Q: What does DFT-r2SCAN give for ordered In$_{0.4}$Al$_{0.6}$P in R3m, rhombohedral (-0.75% biaxial strain in the (10-10) plane)?
A: The c-axis lattice parameter is 48.63 Å, the mass per unit volume is 3.471 g/cm^3, the avg. NN distance r$_{NN}$ is 2.400 Å, the shortest bond length from P to its first coordination sphere is 2.342 Å, the maximum distance from P to its first-shell neighbors is 2.545 Å and the lattice strain perpendicular to the (10$\bar{1}$0) planes is 0.526 %.

Q: What does DFT-r2SCAN give for Co$_{4}$Ge$_{4}$NbTi$_{2}$ in Immm, orthorhombic (+0.75% biaxial strain in the (010) plane)?
A: The D(E) averaged from about 0.4 eV below to about 0.4 eV above E$_{F}$ is 0.691 states/eV per atom, the strain energy per atom is 1.642 meV per atom and the average in-plane normal stress (+ tensile, − compressive) is 2.561 GPa.